Simulation summary

## Li2MgSiS4 (space group I-4), -1% biaxial strain in the (001) plane
DFT (r2SCAN) results
remark: doubtful
hole eff. mass (directional harmonic avg.): 1.526 m₀

## Bi2SbTe3 (space group P-3m1, #164), under uniaxial strain of -3% in the [0001] direction
r²SCAN+D3(BJ) results
E_strained − E_unstrained: 2.711 meV per atom
stress along the uniaxial loading direction (positive for tension): -0.863 GPa

## In3Al3As5Sb (space group P3m1)
MS-B86bl results
enthalpy of formation: -0.3 eV/atom

## Lu4ScGa5 (space group P4/mmm, #123)
DFT (PBEsol) results
enthalpy of formation: -0.6 eV/atom

## Fe6TlSn (space group P4/mmm)
PBEsol+DMFT results
maximum long-time d-shell magnetic moment in the paramagnetic phase: 2.475 Bohr magnetons
largest unscreened (instantaneous) d-shell local moment: 2.701 Bohr magnetons

## Sn2ZrPbO6 (space group P4mm)
mTASK results
electron effective mass m*: 0.36 m₀

## CsGdO2 (space group P63/mmc, #194)
DFT (PBEsol) results
lattice parameter along the a axis: 3.560 angstrom
unit cell dimension c: 13.52 angstrom
density: 7.210 g/cc
mean distance to the closest neighbouring atom: 2.522 angstrom
smallest first-neighbour distance of gadolinium: 2.347 angstrom
longest Gd bond length in the first coordination shell: 2.347 angstrom

## POF (space group P21, #4), under uniaxial strain of +3.6% in the [001] direction
HSE06+D3 results
cell volume per atom: 17 Å³/atom

## Co2PdGeSi2 (space group P4/mmm), at 12 GPa
DFT (r2SCAN) results
net magnetic moment μ: 0.2 μB/atom

## Co3Pd (space group P-6m2), on the lattice of Co3Ni
mBEEF results
net magnetic moment μ: 1.4 μB/atom

## Ga2S3 (space group I41md), +1% uniaxial strain along [001]
hybrid DFT (HSE06) results
mean strain normal to the load axis: 0.049 %

## Ga4Al3P3As4 (space group Imm2)
DFT (r2SCAN) results
hole eff. mass (directional harmonic avg.): 0.259 m₀

## Cu2AlGaO4 (space group R-3m, #166)
GAM results
cell volume per atom: 11 Å³/atom

## NiCuAl3 (space group Imm2, #44)
rSCAN results
electronic density of states near the Fermi level (within about 0.2 eV): 0.267 states/eV per atom

## CsRbPdGe2 (space group P-6m2)
OFR2 results
enthalpy of formation: -0.1 eV/atom

## Ti2Ru (space group P-3m1, #164)
DFT (PBEsol) results
vt (polycrystal): 2.905 km/s
Debye temperature from elastic constants: 396.5 K

## Zr6PdSe2 (space group P-62m, #189)
hybrid DFT (HSE06) results
second-order elastic constant C33: 198.3 GPa
second-order elastic constant C44: 73.18 GPa
Poisson's ratio (Hill): 0.283
polycrystalline longitudinal sound velocity: 5.391 km/s
vt (polycrystal): 2.967 km/s
Debye temperature from elastic constants: 363.4 K

## WNb2Ge2Si4 (space group C2/m)
DFT (PBEsol) results
enthalpy of formation: -0.4 eV/atom

## La2Rh4CoBi3 (space group P-4m2)
hybrid DFT (HSE06) results
enthalpy of formation: -0.7 eV/atom

## Sc6CrIr5 (space group Immm), at 1.5 GPa
DFT (PBEsol) results
electronic density of states near the Fermi level (within about 0.4 eV): 0.517 states/eV per atom
spin polarization near EF: -32.03 %
maximum local spin moment: 2.881 Bohr magnetons

## Cd3SeTe2 (space group I-4m2, #119)
PET-MAD-S 1.6 (machine-learned potential) results
enthalpy of formation: -0.6 eV/atom

## Sb3Ga3N5As (space group P3m1, #156), at 1 GPa
rev-vdW-DF2 results
electronic density of states near the Fermi level (within about 0.4 eV): 0.258 states/eV per atom

## Zr2SnB (space group R-3m, #166)
DFT (PBEsol) results
theoretical band gap Eg: 0.0 eV

## Sc2NiAg (space group P4/mmm, #123)
SevenNet-0 (machine-learned potential) results
enthalpy of formation: -0.4 eV/atom

## MnAc2O4 (space group I4/mmm, #139)
DFT (r2SCAN) results
remark: doubtful
cell volume per atom: 15 Å³/atom

## Ti3MoSi2 (space group Fmm2, #42)
DFT (r2SCAN) results
density: 5.432 g/cc
mean distance to the closest neighbouring atom: 2.554 angstrom
lattice parameter along the a axis: 4.954 angstrom
b-axis length: 8.439 angstrom
unit cell dimension c: 8.649 angstrom
average Ti-site bond length (15 nearest neighbors): 2.955 angstrom

## Nb2Co (space group P-3m1), -3% biaxial strain in the (0001) plane
DFT (PBEsol) results
strain perpendicular to the (0001) plane: 3.456 %

## Ba3Ta2O3S4 (space group P63)
CHGNet 0.3.0 (machine-learned potential) results
cell volume per atom: 24 Å³/atom

## La3Al4Ge2 (space group C2/m, #12)
DFT (PBEsol) results
K0: 74 GPa

## Ga6As5Sb (space group P3m1, #156)
GFN1-xTB (tight binding) results
cell volume per atom: 25 Å³/atom

## LiFeBr2I2 (space group C2), +0.75% biaxial strain in the (001) plane
DFT (r2SCAN) results
maximum local spin moment: 3.803 Bohr magnetons
E_strained − E_unstrained: 0.194 meV per atom
half-trace of the in-plane stress tensor (compression negative): 0.112 GPa

## Hf2Zr2RuRh3 (space group Pm, #6), ordered Amm2 structure with 40% unlike-atom pairs
hybrid DFT (HSE06) results
theoretical band gap Eg: 0.0 eV